Crystal; Space group; Functional; ωp [eV]; RMS Fermi velocity [×10⁵ m/s]; Interconnect figure of merit ρλ [×10⁻¹⁶ Ω m²]; ħω_p,min [eV]; Plasma frequency along the direction where it is highest [eV]; ρλ along the most favorable axis [×10⁻¹⁶ Ω m²]
Li₂MgHg₃; P4/mmm; r2SCAN; 7.97; 12.5; 10.0; 7.59; 8.15; 9.59
HfZrZn2Al; Amm2; r2SCAN; 3.26; 4.17; 20.6; 2.74; 4.04; 13.7